{"formula": "a single Cu adatom on Cu(100) with In in a quarter of its top layer", "xc": "transition-state theory on r2SCAN+rVV10", "remark": "not checked against measurements; the adatom is metastable, as it's lower once it enters or rearranges the surface; the added element's arrangement is assumed; the prefactor is assumed, and may be tenfold off", "adatom-surface atom exchange rate per path at 25 °C [s⁻¹]": 2.1e+08, "adatom-surface atom exchange rate per path at 100 °C [s⁻¹]": 1.6e+09, "adatom-surface atom exchange rate per path at 250 °C [s⁻¹]": 1.7e+10, "adatom-surface atom exchange rate per path at 400 °C [s⁻¹]": 6.4e+10}
{"formula": "single adatom of Ru on Ta(110) with one quarter of its top-layer sites taken by Ni", "xc": "transition-state theory on RPBE with PBEsol's prefactor", "remark": "not checked against measurements; the added element's arrangement is assumed; the prefactor is assumed, and may be tenfold off", "adatom-surface atom exchange rate per path at 25 °C [s⁻¹]": 1.3e+08, "adatom-surface atom exchange rate per path at 100 °C [s⁻¹]": 9.9e+08, "adatom-surface atom exchange rate per path at 250 °C [s⁻¹]": 9.9e+09, "adatom-surface atom exchange rate per path at 400 °C [s⁻¹]": 3.6e+10}
{"formula": "single adatom of Mo on Ru(0001) with one quarter of its top-layer sites taken by Sb", "xc": "transition-state theory on PBEsol", "remark": "not checked against measurements; the added element's arrangement is assumed; the prefactor is assumed, and may be tenfold off", "adatom-surface atom exchange rate per path at 25 °C [s⁻¹]": 4e-08, "adatom-surface atom exchange rate per path at 100 °C [s⁻¹]": 0.00040, "adatom-surface atom exchange rate per path at 250 °C [s⁻¹]": 14, "adatom-surface atom exchange rate per path at 400 °C [s⁻¹]": 4900}
{"formula": "isolated Mo adatom on Mo(110) with 0.25 ML of Co substituted into the surface layer", "xc": "transition-state theory on PBEsol", "remark": "not checked against measurements; the added element's arrangement is assumed; the prefactor is assumed, and may be tenfold off", "adatom-surface atom exchange rate per path at 25 °C [s⁻¹]": 0.057, "adatom-surface atom exchange rate per path at 100 °C [s⁻¹]": 32, "adatom-surface atom exchange rate per path at 250 °C [s⁻¹]": 45000, "adatom-surface atom exchange rate per path at 400 °C [s⁻¹]": 2.5e+06}
{"formula": "single Mo atom adsorbed on Ir(100)", "xc": "transition-state theory on RPBE with r2SCAN+rVV10's prefactor", "remark": "the same calculation in r2SCAN+rVV10 missed its lab check on barriers; the prefactor is assumed, and may be tenfold off", "adatom-surface atom exchange rate per path at 25 °C [s⁻¹]": 0.0035, "adatom-surface atom exchange rate per path at 100 °C [s⁻¹]": 3.7, "adatom-surface atom exchange rate per path at 250 °C [s⁻¹]": 10000, "adatom-surface atom exchange rate per path at 400 °C [s⁻¹]": 820000}
{"formula": "single adatom of Ru on W(110) with one quarter of its top-layer sites taken by Au", "xc": "transition-state theory on r2SCAN+rVV10", "remark": "not checked against measurements; the adatom is metastable, as it's lower once it enters or rearranges the surface; the added element's arrangement is assumed; the prefactor is assumed, and may be tenfold off", "adatom-surface atom exchange rate per path at 25 °C [s⁻¹]": 0.0017, "adatom-surface atom exchange rate per path at 100 °C [s⁻¹]": 1.9, "adatom-surface atom exchange rate per path at 250 °C [s⁻¹]": 6000, "adatom-surface atom exchange rate per path at 400 °C [s⁻¹]": 520000}
{"formula": "isolated Co adatom on Co(0001) with 0.25 ML of Zr substituted into the surface layer", "xc": "transition-state theory on RPBE", "remark": "not checked against measurements; the added element's arrangement is assumed; the prefactor is assumed, and may be tenfold off", "adatom-surface atom exchange rate per path at 25 °C [s⁻¹]": 2.4e-08, "adatom-surface atom exchange rate per path at 100 °C [s⁻¹]": 0.00032, "adatom-surface atom exchange rate per path at 250 °C [s⁻¹]": 16, "adatom-surface atom exchange rate per path at 400 °C [s⁻¹]": 6600}
{"formula": "single Co atom adsorbed on Pd(100)", "xc": "transition-state theory on r2SCAN+rVV10 with PBEsol's prefactor", "remark": "this method missed its lab check on barriers; the slab's magnetism may be an artefact; the prefactor is assumed, and may be tenfold off", "adatom-surface atom exchange rate per path at 25 °C [s⁻¹]": 0.83, "adatom-surface atom exchange rate per path at 100 °C [s⁻¹]": 300, "adatom-surface atom exchange rate per path at 250 °C [s⁻¹]": 240000, "adatom-surface atom exchange rate per path at 400 °C [s⁻¹]": 9.9e+06}
{"formula": "single Mo atom adsorbed on Ti(0001)", "xc": "transition-state theory on PBEsol", "remark": "the same calculation in r2SCAN+rVV10 missed its lab check on barriers; the search for paths was incomplete; a saddle lies slightly off the traced path; the program warned about an electronic state; functionals disagree on its spin; the prefactor is assumed, and may be tenfold off", "adatom-surface atom exchange rate per path at 25 °C [s⁻¹]": 35, "adatom-surface atom exchange rate per path at 100 °C [s⁻¹]": 4900, "adatom-surface atom exchange rate per path at 250 °C [s⁻¹]": 1.4e+06, "adatom-surface atom exchange rate per path at 400 °C [s⁻¹]": 3.2e+07}
{"formula": "single Ru atom adsorbed on Pt(100)", "xc": "transition-state theory on RPBE with r2SCAN+rVV10's prefactor", "remark": "the same calculation in r2SCAN+rVV10 missed its lab check on barriers; the prefactor is assumed, and may be tenfold off", "adatom-surface atom exchange rate per path at 25 °C [s⁻¹]": 1.9e+08, "adatom-surface atom exchange rate per path at 100 °C [s⁻¹]": 1.3e+09, "adatom-surface atom exchange rate per path at 250 °C [s⁻¹]": 1.2e+10, "adatom-surface atom exchange rate per path at 400 °C [s⁻¹]": 4.2e+10}
{"formula": "Al monomer on Al(110)", "xc": "transition-state theory on PBEsol with r2SCAN+rVV10's prefactor", "remark": "the same calculation in r2SCAN+rVV10 missed its lab check on barriers; the prefactor is assumed, and may be tenfold off", "adatom-surface atom exchange rate per path at 25 °C [s⁻¹]": 3000, "adatom-surface atom exchange rate per path at 100 °C [s⁻¹]": 210000, "adatom-surface atom exchange rate per path at 250 °C [s⁻¹]": 2.7e+07, "adatom-surface atom exchange rate per path at 400 °C [s⁻¹]": 3.9e+08}
{"formula": "a single Ir adatom on Rh(110)", "xc": "transition-state theory on r2SCAN+rVV10 with PBEsol's prefactor", "remark": "this method missed its lab check on barriers; functionals disagree on its spin; the slab's magnetism may be an artefact; the prefactor is assumed, and may be tenfold off", "adatom-surface atom exchange rate per path at 25 °C [s⁻¹]": 0.64, "adatom-surface atom exchange rate per path at 100 °C [s⁻¹]": 190, "adatom-surface atom exchange rate per path at 250 °C [s⁻¹]": 130000, "adatom-surface atom exchange rate per path at 400 °C [s⁻¹]": 4.6e+06}